DFT results

1. reaction HCOOH* + Br* → HCOO* + HBr* on the Mo(111) surface: RPBE//rev-vdW-DF2 (remark: the path's real top is probably higher; only an estimate, as no saddle converged) activation barrier from the separately adsorbed reactants 1.47 eV
2. elementary step RhF6* + Al* ⟶ RhF5* + AlF* on Al-precovered Rh(111) at 11.9 Al per nm², 1.01 nm² surface supercell: r²SCAN+rVV10//rev-vdW-DF2 (remark: the same calculation in rev-vdW-DF2 missed its lab check on clean surfaces' barriers; it may split as it lands; the surface itself rearranges; the layer rearranges into a higher form than its reference, and a lower one may exist; the search may have missed a lower arrangement of the layer; the saddle is mainly another motion than the bond's breaking; the slab's lower magnetic state isn't used; further bonds break past the saddle) activation barrier from the separately adsorbed reactants 0.54 eV